DFT (r2SCAN) run on orthorhombic NaBaFeH7 (space group Pmn21) finished: atomic volume = 11.4 Å3/atom
HSE06, of the electrons alone, at long wavelengths run on elpasolite Rb2NaYF6 finished: n_max − n_min = 0.000, refraction index = 1.410
DFT (r2SCAN) run on rhombohedral potassium bromate (space group R3m) (remark: without LO-TO splitting) finished: highest Γ-point phonon frequency = 765 1/cm
DFT (r2SCAN) run on CaTl2P2 (space group P63/mmc) finished: atomic volume = 26.2 Å3/atom
r2SCAN+rVV10 run on Ca3Ru(CN)4 (space group P-1) finished: ΔE_f = -0.64 eV atom⁻¹
hybrid DFT (HSE06) run on monoclinic RuAsTe (space group P21/c) finished: theoretical lowest direct bandgap = 1.85 eV
r2SCAN+rVV10 run on triclinic Ca5P8 (space group P-1) finished: theoretical lowest direct bandgap = 1.31 eV
r2SCAN+rVV10 run on orthorhombic BaSrCdSb2 (space group Cmc21) finished: magnetic moment = 0.00 Bohr magnetons per atom
DFT (r2SCAN) run on Hg2Ta2O7 (space group C2/c) finished: ΔE_f = -2.13 eV atom⁻¹
r2SCAN+rVV10 run on cubic perovskite CsCaBr3 (space group Pm-3m) finished: ε(0) = 9.2
r2SCAN+rVV10 run on monoclinic AgInSiTe4 (space group Pc) finished: density = 5.70 g/cc, energy above the convex hull of competing phases = 5 meV atom⁻¹, cohesion energy = 3.18 eV atom⁻¹
DFT (r2SCAN) run on cubic MgPdZn2 (space group F-43m) finished: ΔE_f = -0.37 eV atom⁻¹